Simulation summary

L12 Fe3Ni(111) surface (No. 221), 4.0 Å thick layer / PET-OMat-S (machine-learned potential) / surface energy per unit area 2.20 J m⁻²
trigonal MnNi3Ga2(10-10) surface (No. 164), 3.5 Å thick layer / HSE06 / calculated bandgap 0.00 eV